crystal, symmetry, system, theory, remark, isotropic ⁷⁵As hyperfine coupling a [MHz], axial ⁷⁵As hyperfine coupling b (A∥ = a + 2b) [MHz]
zinc-blende gallium arsenide, "F4̄3m, no. 216", "Sn_Ga-N_As pair, charge 0, spin 1/2, about C3v symmetry, nucleus: As with 3 Ga at 2.45 to 2.46 Å and 1 Sn at 2.67 Å, 4.31 Å from the atom with the most spin, mean of 3 alike", r²SCAN on HSE06 geometries, a mean over unlike nuclei or directions; the isotropic part lacks core polarization; in a test radical the isotropic part was over 25% off the all-electron value, 133, 25.0